With r2SCAN+SOC, we obtain for a neutral Se vacancy (site 3 of 3) in LaY4Se5 [R-3m] (30-atom cell) an electronic DOS in a window of about ±0.4 eV centered on the Fermi energy of 0.515 states/eV per atom.
With PBEsol, we obtain for zirconium niobium carbide (Zr4NbC5) [No. 139] an electronic DOS in a window of about ±0.4 eV centered on the Fermi energy of 0.231 states/eV per atom, a G_Hill of 184.5 GPa, a Hill-averaged Young's modulus of 444.8 GPa, a C11 of 485.8 GPa, a C12 of 158.1 GPa and a C13 of 107.8 GPa.
Calculations on a neutral S vacancy (site 4 of 7) in Ta3MoS7Se [R3m] (36-atom cell, from the pure elements) with r2SCAN+D3(BJ) yield a ΔEf of 2.97 eV.
Calculations on silver thallium tin chloride (AgTlSn2Cl6) [No. 1] with DD-r2SCANH yield a calculated maximum bandgap in the neighbourhood of the Fermi energy of 4.275 eV and a calculated highest occupied to lowest unoccupied eigenvalue gap of 4.275 eV.
Calculations on the (001) surface plane of strontium aluminum oxide (Sr2AlO4) [No. 139] (6.2 Å thick film) with MACE-MPA-0 (machine-learned potential) yield a surface energy γ of 0.59 J/m2.
Calculations on the (110) surface plane of intermetallic Sc3Pd2Zn [No. 123] (4.7 Å thick film) with LDA yield an electron work function of 3.15 eV.
With r²SCAN, we obtain for a 2D sheet of NiC4N2H8O4 [No. 12] (1L nanosheet) an ionization energy of 5.37 eV.
Calculations on a neutral O interstitial in Nb15In [Pm-3m] (32-atom cell) with PBEsol yield an electronic DOS in a window of about ±0.4 eV centered on the Fermi energy of 0.986 states/eV per atom.
With PBEsol, we obtain for a neutral vacancy on the Br sublattice in a sheet of BrHIY (36-atom host supercell) (remark: doubtful) an ionization energy of 4.02 eV.
With LDA, we obtain for a sheet of Hf3Zr2S8Te2 an ionization energy of 5.37 eV.
Calculations on Ge substituting for Sn in Au2AgIn2Sn [P-4m2] (1 in 4) with r2SCAN+D3(BJ)-ATM yield a substitutional energy of 0.47 eV.
Calculations on an Al atom occupying a Cu lattice site in L12 AuCu3 [No. 221] (1 of 24 replaced) with AM05 (remark: doubtful: it includes the strain energy of another functional's geometry) yield a substitutional energy of -0.85 eV.